Calculated properties

According to r²SCAN+rVV10, a surface Co atom (bonded to 9 Co, and to F of the adsorbate; 0.1 Å above the adsorbate-free surface's top heavy atom; one of 5 alike) beside the adsorbed product of the step MoF6 → MoF5* + F* on bare Co(0001) surface (adsorption density 1.19 nm⁻²) (remark: the product may have lower forms) has a Co-Co bond length (min) of 2.43 Å, a max. Co-Co bond distance of 2.53 Å and a d(Co–F_ads) of 2.06 Å.